Within r2SCAN on HSE06 geometries, Ba on Hf's site next to Nb on Hf's site in monoclinic HfO2 [P21/c] (charge -2, spin 1/2, about C1 symmetry, nucleus: Ba with 7 O at 2.37 to 2.59 Å, part of the defect, 3.34 Å from the atom with the most spin) (remark: the sign means little, as η is near 1) is found to have a ¹³⁷Ba nuclear quadrupole coupling constant of -87.9 MHz.